DFT results

CaMgLaPt2 in #22
functional: HSE06
remark: doubtful: it includes the strain energy of another functional's geometry
ΔE_mix vs. I4/mmm Mg2LaPt2 and I4/mmm Ca2LaPt2: 8.190 meV per atom

Ca3MgLa2Pt4 in #21
functional: HSE06
remark: doubtful: it includes the strain energy of another functional's geometry
ΔE_mix vs. I4/mmm Mg2LaPt2 and I4/mmm Ca2LaPt2: 6.003 meV per atom